{"formula": "NaScF4", "sg": "R-3m", "xc": "r²SCAN", "unit-cell edge length a [Å]": 3.721, "c [Å]": 18.04, "ρ [g/cm^3]": 3.315, "avg. NN distance rNN [Å]": 2.127}